We ran RPBE on C on the Si site at the (111) twin boundary in MnP-type NiSi (areal solute density 1/1.14 nm⁻²) (remark: not checked against measurements) and found that its minimum segregation energy over all sites, relative to a substitutional site in bulk NiSi (negative if bound) is -1.06 eV.